Calculated properties

Q: What does r2SCAN meta-GGA give for NaGeO5As (C2/c) (evaluated at temperature T = 300 K)?
A: The third- to second-order force ratio F3/F2 in percent at classical thermal displacements is 15, the percent 4-phonon contribution to τ⁻¹ of heat-carrying phonons is 7 and the percentage of κ_lat carried by phonon coherences is 9.